Simulation summary

## Pd4Te [Cmcm]
r²SCAN results
calculated energy gap: 0.00 eV

## Ba2Si [Pnma]
GGA-PBE results
calculated density: 4.35 g cm⁻³
cohesive energy (E_coh): 3.11 eV atom⁻¹
N(E_F): 0.02 per eV per atom

## Li2ZnGeO4 [I-4], (110) surface
r2SCAN+rVV10 results
ionization potential (semilocal DFT): 6.71 eV
electron affinity (semilocal DFT): 2.97 eV

## Re5Al4Si6 [I4]
r²SCAN results
net spin moment: 0.00 μ_B/atom